Calculated properties

## Zn2Sc2O5 in P-3m1, no. 164, (10-10) face, 11.0 Å film
r²SCAN results
electron affinity: 3.4 eV

## CoAu5In4 in Cm, (010) surface, 6.6 Å film
GGA-PBEsol results
remark: doubtful
calculated bandgap: 0.0 eV

## Zn5PdPt4 in P4/mmm, no. 123
PET-MAD-S 1.6 (machine-learned potential) results
formation enthalpy: -0.6 eV/atom

## InSbS3 in C2/m, no. 12, atomically thin sheet, 2 layers
rVV10 results
harmonic average of the effective mass of holes over crystal directions: 0.798 m0

## ordered Cs0.6Rb0.4I in C2/m, no. 12
r²SCAN results
harmonic average of the effective mass of holes over crystal directions: 1.318 m0

## Zn10Ni2Sc in P-1, no. 2
r²SCAN results
length of lattice vector a: 4.961 Å
length of lattice vector b: 6.530 Å
c-axis length: 6.566 Å

## MoPt2Si3 in Pmc21, Ir substituting for Pt (10-fold site), 1 in 8
HSE06 results
density of states within about 0.4 eV of the Fermi energy: 0.143 states/eV per atom

## ScSbO4 in I41md, no. 109, tin at the antimony position, 1 in 4
r²SCAN results
total spin moment m_s of the cell: 0.927 μB
max. atomic spin moment m_s: 0.188 μB

## In3S4 in I41/amd, Ga substituting for In (6-fold site), 1 in 12
rev-vdW-DF2 results
remark: doubtful: it includes the strain energy of another functional's geometry
energy of substitution: 0.0 eV

## Sb2Te3, sulfur at the tellurium position (3-fold site) in a sheet, 1 in 36
GGA-PBEsol results
electron affinity: 4.4 eV

## AlCo2Mn in Fm-3m, no. 225, (110) face, 8.0 Å film
HSE06 results
remark: doubtful: it includes the strain energy of another functional's geometry
surface energy σ: 1.7 J m-2

## SnPb4Se5 in C2/m, no. 12
r²SCAN results
average volume per atom: 29 A^3/atom